[r2SCAN+rVV10//rev-vdW-DF2] Ru(CH2CHCHCH2)(CO)3* + O* -> Ru(CH2CHCHCH)(CO)3* + OH* on Ru (0001) (remark: this method puts whole depositions too far uphill): surface reaction energy ΔE, each adsorbate in its own cell = 0.45 eV